β-brass (CuZn) in Pm-3m, +0.75% biaxial strain in the (111) plane by PBEsol (remark: without LO-TO splitting) => maximum zone-center phonon frequency (no LO-TO splitting) 215 cm^-1
MnFe3P4 in Pmm2 by PET-OMat-S (machine-learned potential) (remark: without LO-TO splitting) => maximum zone-center phonon frequency (no LO-TO splitting) 380 cm^-1
AuAg4 in I4/mmm by PET-MAD-S 1.6 (machine-learned potential) (remark: without LO-TO splitting) => maximum zone-center phonon frequency (no LO-TO splitting) 150 cm^-1
Fe2NiAlC in P4/mmm by PET-OMat-S (machine-learned potential) (remark: without LO-TO splitting) => maximum zone-center phonon frequency (no LO-TO splitting) 667 cm^-1
Sc3VHf3N8 in R-3m by MACE-MPA-0 (machine-learned potential) (remark: without LO-TO splitting) => maximum zone-center phonon frequency (no LO-TO splitting) 627 cm^-1
Y2IrCu3 in R-3m by PBEsol (remark: without LO-TO splitting) => maximum zone-center phonon frequency (no LO-TO splitting) 250 cm^-1
MnZn3Pt12 in Im-3m by MACE-MPA-0 (machine-learned potential) (remark: without LO-TO splitting) => maximum zone-center phonon frequency (no LO-TO splitting) 180 cm^-1
WNi7 in I4/mmm by MACE-MPA-0 (machine-learned potential) (remark: without LO-TO splitting) => maximum zone-center phonon frequency (no LO-TO splitting) 246 cm^-1
HfAu4Zn in C2/m by PBEsol (remark: without LO-TO splitting) => maximum zone-center phonon frequency (no LO-TO splitting) 171 cm^-1
ZnSc2GeN4 in I-42m by MACE-MPA-0+D3(BJ) (machine-learned potential) (remark: without LO-TO splitting) => maximum zone-center phonon frequency (no LO-TO splitting) 655 cm^-1
Ga6N3As2Sb in Cm by PET-MAD-S 1.6 (machine-learned potential) (remark: without LO-TO splitting) => maximum zone-center phonon frequency (no LO-TO splitting) 621 cm^-1
V3CuN in Pm-3m by PET-OMat-S (machine-learned potential) (remark: without LO-TO splitting) => maximum zone-center phonon frequency (no LO-TO splitting) 757 cm^-1
Cd3ZnTe4 in C2/m by PET-OMAD-S (machine-learned potential) (remark: without LO-TO splitting) => maximum zone-center phonon frequency (no LO-TO splitting) 126 cm^-1
C3H20N4O10 in Fmm2, under 4 GPa pressure by r2SCAN+D3(BJ) (remark: without LO-TO splitting) => maximum zone-center phonon frequency (no LO-TO splitting) 3518 cm^-1
MgZn3Se4 in P-43m by LDA (remark: without LO-TO splitting) => maximum zone-center phonon frequency (no LO-TO splitting) 312 cm^-1
Y3ScGeBiSe2 in Pm by PET-OMat-S (machine-learned potential) (remark: without LO-TO splitting) => maximum zone-center phonon frequency (no LO-TO splitting) 216 cm^-1
RbLiCoSe2 in I-4m2 by SevenNet-0 (machine-learned potential) (remark: not the ground state; without LO-TO splitting) => maximum zone-center phonon frequency (no LO-TO splitting) 308 cm^-1
LiNbRuSi in F-43m by PBEsol (remark: without LO-TO splitting) => maximum zone-center phonon frequency (no LO-TO splitting) 470 cm^-1
CdZn2Se3 in P3m1 by PBEsol (remark: without LO-TO splitting) => maximum zone-center phonon frequency (no LO-TO splitting) 227 cm^-1
RbK4CuBi2 in R-3m by PET-MAD-S 1.6 (machine-learned potential) (remark: without LO-TO splitting) => maximum zone-center phonon frequency (no LO-TO splitting) 218 cm^-1
AuAl3In2Se8 in P-4 by PET-OMat-S (machine-learned potential) (remark: without LO-TO splitting) => maximum zone-center phonon frequency (no LO-TO splitting) 370 cm^-1
Ti2CoVSi2 in R3m by SevenNet-0 (machine-learned potential) (remark: without LO-TO splitting) => maximum zone-center phonon frequency (no LO-TO splitting) 367 cm^-1
Pt2Ag3 in R-3m by SevenNet-l3i5 (machine-learned potential) (remark: without LO-TO splitting) => maximum zone-center phonon frequency (no LO-TO splitting) 161 cm^-1
Nb2WMo4 in Fmm2 by PET-OMAD-S (machine-learned potential) (remark: without LO-TO splitting) => maximum zone-center phonon frequency (no LO-TO splitting) 247 cm^-1